DFT results

* Mg2SnSe4 in Cmmm, temperature: 300: HSE06 BTE-predicted c-direction phonon thermal conductivity κph at 300 K in HSE06 4.21 W m⁻¹ K⁻¹
* Bi2MnO4 in P4/ncc: r²SCAN+U compression modulus 34 GPa